crystal  space group  system  theory  remark  smallest-magnitude principal value of the ¹H hyperfine tensor [MHz]  ¹H A-tensor principal component of second-largest magnitude [MHz]  ¹H A-tensor principal component of greatest magnitude [MHz]
h-BN  P63/mmc  Mg on B's site next to interstitial H, at the measured lattice, charge -1, spin 1/2, about Cs symmetry, nucleus: H with 1 N at 1.02 Å and 1 Mg at 2.07 Å, part of the defect, 4.12 Å from the atom with the most spin  HSE  this charge is never the stable one  2.46  -3.02  -5.50